Computed values

- hexagonal WO3 in P6/mmm, +3% uniaxial strain along [1-100]: PBEsol average transverse strain -0.379 %